First-principles data

[GGA-PBEsol] CsCl-type PuS: density ρ = 12.09 g/cm³, average nearest-neighbor distance = 2.910 angstrom, a-axis length = 3.360 angstrom, average distance from the S site to its 8 nearest neighbors = 2.910 angstrom; vs measured: PuS (NaCl type, Fm-3m): density 10.6 g/cm³ (from X-ray cell)
[r²SCAN+D3(BJ)] C6H8N3S5Re (P-1, No. 2): density ρ = 2.443 g/cm³, average nearest-neighbor distance = 1.342 angstrom, a-axis length = 6.765 angstrom, unit cell dimension b = 9.815 angstrom, c lattice constant = 10.77 angstrom, average S-site bond length (first coordination sphere) = 2.186 angstrom
[r²SCAN] CoNiSi2 (P21): density ρ = 6.706 g/cm³, average nearest-neighbor distance = 2.312 angstrom, a-axis length = 4.411 angstrom, unit cell dimension b = 4.416 angstrom, c lattice constant = 4.419 angstrom, β (conventional cell) = 90.25 °
[r²SCAN] Ti2WCu6 (P6/mmm): density ρ = 9.429 g/cm³, average nearest-neighbor distance = 2.460 angstrom, a-axis length = 7.297 angstrom, c lattice constant = 2.524 angstrom, average distance from the W site to its 14 nearest neighbors = 2.706 angstrom
[GGA-PBEsol] Mn2Ta2CSi2 (I4/mmm, No. 139): density ρ = 10.27 g/cm³, average nearest-neighbor distance = 2.121 angstrom, a-axis length = 3.693 angstrom, c lattice constant = 12.81 angstrom, average Ta-site bond length (first coordination sphere) = 2.211 angstrom
[r²SCAN] Sn3GeC10 (R3m, No. 160): density ρ = 5.807 g/cm³, average nearest-neighbor distance = 1.697 angstrom, a-axis length = 3.162 angstrom, c lattice constant = 54.38 angstrom, average distance from the C site to its 4 nearest neighbors = 1.870 angstrom
[r²SCAN] Y2ZrO3 (P-3m1): density ρ = 6.663 g/cm³, average nearest-neighbor distance = 2.349 angstrom, a-axis length = 3.361 angstrom, c lattice constant = 8.075 angstrom, average distance from the O site to its 6 nearest neighbors = 2.362 angstrom
[HSE06+D3] C14H24Pb2 (C2/m): density ρ = 2.263 g/cm³, average nearest-neighbor distance = 1.148 angstrom, a-axis length = 14.63 angstrom, unit cell dimension b = 10.99 angstrom, c lattice constant = 5.826 angstrom, β (conventional cell) = 108.1 °
[r²SCAN] LuTaS4 (P2/c, No. 13): density ρ = 6.317 g/cm³, average nearest-neighbor distance = 2.434 angstrom, a-axis length = 6.166 angstrom, unit cell dimension b = 6.597 angstrom, c lattice constant = 6.417 angstrom, β (conventional cell) = 102.8 °
[GGA-PBEsol] BeMg2Se2Te (P3m1): density ρ = 3.814 g/cm³, average nearest-neighbor distance = 2.430 angstrom, a-axis length = 4.114 angstrom, c lattice constant = 10.19 angstrom, average distance from the Mg site to its 4 nearest neighbors = 2.579 angstrom
[r²SCAN+D3(BJ)] Mo3WS8 (Imm2, No. 44): density ρ = 5.624 g/cm³, average nearest-neighbor distance = 2.400 angstrom, a-axis length = 3.169 angstrom, unit cell dimension b = 24.72 angstrom, c lattice constant = 5.489 angstrom, average distance from the W site to its 6 nearest neighbors = 2.401 angstrom
[r²SCAN] Cu2GaAlTe2Se2 (C2, No. 5): density ρ = 5.396 g/cm³, average nearest-neighbor distance = 2.473 angstrom, a-axis length = 8.248 angstrom, unit cell dimension b = 11.52 angstrom, c lattice constant = 5.827 angstrom, β (conventional cell) = 134.9 °
[r²SCAN] Sc3ZrAu2 (P4/mmm, No. 123): density ρ = 8.227 g/cm³, average nearest-neighbor distance = 2.965 angstrom, a-axis length = 3.338 angstrom, c lattice constant = 11.23 angstrom, average distance from the Au site to its 13 nearest neighbors = 3.090 angstrom
[r²SCAN] Al2Ga2PAs3 (F-43m, No. 216): density ρ = 4.204 g/cm³, average nearest-neighbor distance = 2.411 angstrom, a-axis length = 11.24 angstrom, average distance from the Al site to its 4 nearest neighbors = 2.430 angstrom
[r²SCAN] V4N (Pm-3m, No. 221), ε_biax = +0.5% in the (110) plane: density ρ = 6.076 g/cm³, average nearest-neighbor distance = 2.106 angstrom, shortest V–neighbor distance in the first coordination shell = 1.946 angstrom, d_max from V to its first coordination shell = 2.778 angstrom, strain perpendicular to the (110) plane = -1.334 %
[r²SCAN+D3(BJ)] C5H3At2N (Fmm2, No. 42): density ρ = 4.484 g/cm³, average nearest-neighbor distance = 1.355 angstrom, a-axis length = 6.812 angstrom, unit cell dimension b = 17.44 angstrom, c lattice constant = 6.197 angstrom, average At-site bond length (first coordination sphere) = 2.227 angstrom
[r²SCAN] CoPtAs (P4/nmm): density ρ = 13.22 g/cm³, average nearest-neighbor distance = 2.345 angstrom, a-axis length = 3.723 angstrom, c lattice constant = 5.961 angstrom, average Pt-site bond length (first coordination sphere) = 2.407 angstrom
[HSE06] LiZn2ScO4 (I-4, No. 82): density ρ = 4.219 g/cm³, average nearest-neighbor distance = 1.987 angstrom
[GGA-PBEsol] Fe4Pt3Ni (Pmmm, No. 47): density ρ = 14.08 g/cm³, average nearest-neighbor distance = 2.581 angstrom, a-axis length = 3.705 angstrom, unit cell dimension b = 3.726 angstrom, c lattice constant = 7.410 angstrom, average Pt-site bond length (first coordination sphere) = 2.742 angstrom
[r²SCAN] PtCu3Al3 (R3m, No. 160): density ρ = 8.117 g/cm³, average nearest-neighbor distance = 2.575 angstrom, a-axis length = 2.784 angstrom, c lattice constant = 42.68 angstrom, average distance from the Pt site to its 12 nearest neighbors = 2.712 angstrom
[r²SCAN] CdPbBiSb (I212121, No. 24): density ρ = 7.085 g/cm³, average nearest-neighbor distance = 2.873 angstrom, a-axis length = 6.633 angstrom, unit cell dimension b = 6.789 angstrom, c lattice constant = 13.54 angstrom, average distance from the Bi site to its 4 nearest neighbors = 2.962 angstrom
[r²SCAN] PbSn2Mg2Te5 (I4mm, No. 107): density ρ = 6.103 g/cm³, average nearest-neighbor distance = 3.006 angstrom, a-axis length = 4.458 angstrom, c lattice constant = 30.97 angstrom, average distance from the Mg site to its 6 nearest neighbors = 3.080 angstrom
[r²SCAN] La2Pd4Pt2Al (C2/m, No. 12): density ρ = 10.85 g/cm³, average nearest-neighbor distance = 2.620 angstrom, a-axis length = 9.877 angstrom, unit cell dimension b = 5.757 angstrom, c lattice constant = 6.221 angstrom, β (conventional cell) = 104.3 °
[r²SCAN] MgTiVO4 (Cm, No. 8) (remark: not the ground state): density ρ = 4.275 g/cm³, average nearest-neighbor distance = 1.976 angstrom, a-axis length = 10.65 angstrom, unit cell dimension b = 2.943 angstrom, c lattice constant = 5.192 angstrom, β (conventional cell) = 116.7 °
[r²SCAN] NbPtAg3Pd (C2/m, No. 12): density ρ = 12.08 g/cm³, average nearest-neighbor distance = 2.746 angstrom, a-axis length = 7.995 angstrom, unit cell dimension b = 7.596 angstrom, c lattice constant = 6.785 angstrom, β (conventional cell) = 106.6 °
[GGA-PBEsol] Sn3SeTe2 (I4/mmm, No. 139): density ρ = 6.460 g/cm³, average nearest-neighbor distance = 3.030 angstrom, a-axis length = 4.378 angstrom, c lattice constant = 18.52 angstrom, average distance from the Sn site to its 6 nearest neighbors = 3.094 angstrom
[r²SCAN] Fe4Co3PdB4 (Amm2, No. 38): density ρ = 8.115 g/cm³, average nearest-neighbor distance = 2.081 angstrom, a-axis length = 7.177 angstrom, unit cell dimension b = 4.277 angstrom, c lattice constant = 7.332 angstrom, average distance from the Pd site to its 15 nearest neighbors = 2.556 angstrom
[r²SCAN] Ru2Ge3 (C2/c, No. 15): density ρ = 8.210 g/cm³, average nearest-neighbor distance = 2.406 angstrom, a-axis length = 9.701 angstrom, unit cell dimension b = 5.601 angstrom, c lattice constant = 7.041 angstrom, β (conventional cell) = 117.3 °; vs measured: Ru2Ge3 (orthorhombic Ru2Ge3 type, Pbcn): density 9.23 g/cm³ (X-ray density)
[r²SCAN] Ba4Pd4Li3CdZn4 (R3m, No. 160): density ρ = 5.681 g/cm³, average nearest-neighbor distance = 2.744 angstrom, a-axis length = 9.041 angstrom, c lattice constant = 16.97 angstrom, average distance from the Cd site to its 6 nearest neighbors = 2.793 angstrom
[r²SCAN] Ti3Mo4 (I4/mmm): density ρ = 7.939 g/cm³, average nearest-neighbor distance = 2.710 angstrom, a-axis length = 3.154 angstrom, c lattice constant = 22.18 angstrom, average distance from the Ti site to its 8 nearest neighbors = 2.749 angstrom
[r²SCAN] wurtzite ZnSe (P63mc): density ρ = 5.266 g/cm³, average nearest-neighbor distance = 2.453 angstrom, a-axis length = 3.999 angstrom, c lattice constant = 6.571 angstrom, minimum distance from Zn to any other atom = 2.453 angstrom; vs measured: density 5.26 g/cm³ (wurtzite, 300 K), a = 3.996, c = 6.54 Å (hexagonal)
[HSE06] Cu3AgZn2Si2Se8 (C2, No. 5): density ρ = 5.224 g/cm³, average nearest-neighbor distance = 2.363 angstrom, a-axis length = 7.876 angstrom, unit cell dimension b = 11.44 angstrom, c lattice constant = 7.884 angstrom, β (conventional cell) = 89.99 °